| formula | space group | method | remark | DOS within ~0.2 eV of EF [states/eV per atom] |
|---|---|---|---|---|
| hexagonal PdIrGe | P63mc | vdW-DF3-opt1 | - | 0.414 |
| cubic Cu4AlSn | F-43m | MN15-L | doubtful | 0.274 |